- a-InGaZnO4 model prepared by cooling at 3 K/ps, O atom (bonded to 1 In and 2 Ga; 3.45 Å from the defect) at interstitial H (charge -1; as a hydroxyl; nearest metals Zn at 2.5 Å, In at 2.5 Å, Zn at 2.5 Å, In at 2.6 Å and Zn at 2.6 Å): LAK on r2SCAN geometries (remark: such values missed their lab check; a learned potential made the glass; it may ionize in a larger cell; metals trap two of the electrons, and in HSE06 such forms are almost never as stable as charge +1; includes a lasting rearrangement of the glass) ¹⁷O NMR quadrupolar coupling parameter C_Q 4.68 MHz
- amorphous ternary oxide containing indium and zinc in a mole ratio of 5 to 1, O atom (bonded to 4 In; 2.96 Å from the defect) at an O vacancy holding one H (charge -1; as H on metal; the missing O was bonded to 3 In; nearest metals In at 1.8 Å, In at 2.1 Å, In at 2.4 Å, In at 3.4 Å and In at 3.6 Å): HSE06 on r2SCAN geometries (remark: such values missed their lab check; a learned potential made the glass; it may ionize in a larger cell; metals trap two of the electrons, and in HSE06 such forms are almost never as stable as charge +1) ¹⁷O NMR quadrupolar coupling parameter C_Q 3.19 MHz
- amorphous ternary oxide containing indium and gallium in a mole ratio of 1 to 2, O atom (bonded to 2 In and 1 Ga; 2.41 Å from the defect) at an O vacancy (charge +2; the missing O was bonded to 2 In and 2 Ga; nearest metals In at 2.0 Å, Ga at 2.3 Å, Ga at 2.4 Å, In at 2.5 Å and In at 3.5 Å): LAK on r2SCAN geometries (remark: such values missed their lab check; a learned potential made the glass; the sign means little, as η is near 1) ¹⁷O NMR quadrupolar coupling parameter C_Q -4.95 MHz
- amorphous ternary oxide containing indium and zinc in a mole ratio of 2 to 1, O atom (bonded to 4 In; 2.70 Å from the defect) at an O vacancy holding one H (charge +1; as H on metal; the missing O was bonded to 3 In; nearest metals In at 2.0 Å, In at 2.3 Å, In at 3.4 Å, In at 3.6 Å and In at 3.8 Å): LAK on r2SCAN geometries (remark: such values missed their lab check; a learned potential made the glass) ¹⁷O NMR quadrupolar coupling parameter C_Q 1.10 MHz
- amorphous oxide with a metal composition of In:Ga:Zn = 2:3:1, O atom (bonded to 2 In and 1 Ga; 2.55 Å from the defect) at interstitial H (charge -1; as H on metal; nearest metals Ga at 1.9 Å, Ga at 2.0 Å, In at 2.0 Å, Zn at 2.6 Å and In at 3.3 Å): LAK on r2SCAN geometries (remark: such values missed their lab check; a learned potential made the glass; usually not the lowest form at this charge) ¹⁷O NMR quadrupolar coupling parameter C_Q 3.55 MHz
- amorphous ternary oxide containing indium and gallium in a mole ratio of 2 to 1, O atom (bonded to 4 In; 3.65 Å from the defect) at an O vacancy (charge 0; the missing O was bonded to 3 In and 1 Ga; nearest metals In at 2.0 Å, In at 2.1 Å, In at 2.1 Å, Ga at 2.3 Å and Ga at 4.0 Å): HSE06 on r2SCAN geometries (remark: such values missed their lab check; a learned potential made the glass; it may ionize in a larger cell) ¹⁷O NMR quadrupolar coupling parameter C_Q -2.01 MHz
- amorphous oxide with a metal composition of In:Ga:Zn = 3:1:1, O atom (bonded to 3 In and 1 Ga; 3.76 Å from the defect) at interstitial H (charge -1; as H on metal; nearest metals In at 1.8 Å, In at 2.0 Å, Ga at 3.2 Å, Zn at 3.3 Å and Ga at 3.5 Å): r2SCAN (remark: such values missed their lab check; a learned potential made the glass; usually not the lowest form at this charge) ¹⁷O NMR quadrupolar coupling parameter C_Q -2.51 MHz, ηQ 0.76
- amorphous oxide with a metal composition of In:Ga:Zn = 3:2:1, O atom (bonded to 1 In, 1 Ga and 1 Zn at 1.84 to 2.13 Å), sample 4, generated by quenching, no defect introduced: r2SCAN with semicore states (remark: such values missed their lab check; a learned potential made the glass) ¹⁷O NMR quadrupolar coupling parameter C_Q 4.30 MHz
- amorphous oxide with a metal composition of In:Ga:Zn = 2:1:3, O atom (bonded to 1 In and 2 Zn; 3.66 Å from the defect) at interstitial H (charge +1; as a hydroxyl; nearest metals Zn at 2.3 Å, Zn at 2.5 Å, Zn at 2.5 Å, Zn at 2.6 Å and Ga at 2.8 Å): LAK on r2SCAN geometries (remark: such values missed their lab check; a learned potential made the glass) ¹⁷O NMR quadrupolar coupling parameter C_Q 5.05 MHz
- amorphous ternary oxide containing gallium and zinc in a mole ratio of 2 to 1, O atom (bonded to 1 Ga and 2 Zn; 3.15 Å from the defect) at an O vacancy (charge +2; the missing O was bonded to 2 Ga and 1 Zn; nearest metals Zn at 2.6 Å, Zn at 3.0 Å, Ga at 3.1 Å, Ga at 3.2 Å and Ga at 3.6 Å): HSE06 on r2SCAN geometries (remark: such values missed their lab check; a learned potential made the glass) ¹⁷O NMR quadrupolar coupling parameter C_Q 6.02 MHz
- amorphous oxide with a metal composition of In:Ga:Zn = 1:4:1, O atom (bonded to 3 Ga at 1.82 to 2.01 Å), sample 6, generated by quenching, no defect introduced: r2SCAN with semicore states (remark: such values missed their lab check; a learned potential made the glass) ¹⁷O NMR quadrupolar coupling parameter C_Q 3.77 MHz
- amorphous oxide with a metal composition of In:Ga:Zn = 1:3:6, O atom (bonded to 3 Zn; to 4 Zn without the defect; 3.97 Å from the defect) at interstitial H (charge +1; as a hydroxyl; nearest metals Zn at 2.4 Å, Zn at 2.4 Å, Zn at 2.5 Å, Ga at 2.6 Å and Zn at 2.6 Å): HSE06 on r2SCAN geometries (remark: such values missed their lab check; a learned potential made the glass) ¹⁷O NMR quadrupolar coupling parameter C_Q 3.05 MHz
- amorphous oxide with a metal composition of In:Ga:Zn = 4:1:1, O atom (bonded to 3 In and 1 Ga; 3.53 Å from the defect) at interstitial H (charge -1; as a hydroxyl; nearest metals Zn at 2.4 Å, In at 2.7 Å, In at 3.1 Å, Ga at 3.1 Å and Ga at 3.2 Å): r2SCAN (remark: such values missed their lab check; a learned potential made the glass; it may ionize in a larger cell; metals trap two of the electrons, and in HSE06 such forms are almost never as stable as charge +1; includes a lasting rearrangement of the glass) ¹⁷O NMR quadrupolar coupling parameter C_Q -2.49 MHz, ηQ 0.70
- amorphous oxide with a metal composition of In:Ga:Zn = 5:1:6, O atom (bonded to 3 In and 1 Zn; 3.58 Å from the defect) at interstitial H (charge -1; as a hydroxyl; nearest metals Zn at 2.4 Å, In at 2.4 Å, Zn at 2.4 Å, In at 2.5 Å and Zn at 2.9 Å): HSE06 on r2SCAN geometries (remark: such values missed their lab check; a learned potential made the glass; the structure isn't a minimum in HSE06; it may ionize in a larger cell; metals trap two of the electrons, and in HSE06 such forms are almost never as stable as charge +1) ¹⁷O NMR quadrupolar coupling parameter C_Q 1.91 MHz
- amorphous oxide with a metal composition of In:Ga:Zn = 1:1:2, O atom (bonded to 1 Ga and 3 Zn; 2.75 Å from the defect) at an O vacancy (charge 0; the missing O was bonded to 2 Ga and 1 Zn; nearest metals Zn at 1.5 Å, Ga at 1.8 Å, Ga at 2.1 Å, Zn at 3.1 Å and Zn at 3.3 Å): LAK on r2SCAN geometries (remark: such values missed their lab check; a learned potential made the glass; includes a lasting rearrangement of the glass; the sign means little, as η is near 1) ¹⁷O NMR quadrupolar coupling parameter C_Q -2.81 MHz
- amorphous oxide with a metal composition of In:Ga:Zn = 2:1:2, O atom (neighbours Zn at 1.95 Å (which has 5 O), Ga at 1.95 Å (5 O), In at 2.06 Å (6 O); 2.4 Å from the defect) at interstitial H (charge -1; as H on metal; nearest metals Ga at 1.7 Å, In at 1.8 Å, Zn at 3.0 Å, In at 3.0 Å and Zn at 3.1 Å): LAK on r2SCAN geometries (remark: such values missed their lab check; a learned potential made the glass; usually not the lowest form at this charge; includes a lasting rearrangement of the glass) ¹⁷O NMR quadrupolar coupling parameter C_Q 4.77 MHz, ηQ 0.41